Computed values

r²SCAN predicts that an extra O atom in amorphous Cu50Zr50 (in one cell, at the most stable site, with nearby atoms Zr 2.26, Zr 2.26, Zr 2.30, Zr 2.34, Zr 2.37, Zr 2.40 Å away) (remark: a most stable site has a host atom moved to another place, and a lower one may have been missed; a learned potential made the glass) has a vibrational frequency of O in the fixed host (lowest of three modes) of 313 cm⁻¹, a vibrational frequency of O in the fixed host (middle of three modes) of 341 cm⁻¹ and a vibrational frequency of O in the fixed host (highest of three modes) of 369 cm⁻¹.
rev-vdW-DF2 gives subsurface interstitial O under the Ru(10-10) surface (the most weakly bound atom of an adsorbed layer of 14.4 O atoms/nm² (10 per cell), with the others left on the surface, most stable site 2.15 to 4.3 Å deep) a vibrational frequency of O in the fixed host (lowest of three modes) of 596 cm⁻¹, a vibrational frequency of O in the fixed host (middle of three modes) of 609 cm⁻¹ and a vibrational frequency of O in the fixed host (highest of three modes) of 704 cm⁻¹.
r²SCAN predicts that an extra O atom in amorphous Ti60Ni40 (in one cell, at the most stable site, with nearby atoms Ti 2.05, Ti 2.07, Ti 2.08, Ti 2.08, Ti 2.20, Ti 2.22 Å away) (remark: a learned potential made the glass) has a vibrational frequency of O in the fixed host (lowest of three modes) of 327 cm⁻¹, a vibrational frequency of O in the fixed host (middle of three modes) of 452 cm⁻¹ and a vibrational frequency of O in the fixed host (highest of three modes) of 474 cm⁻¹.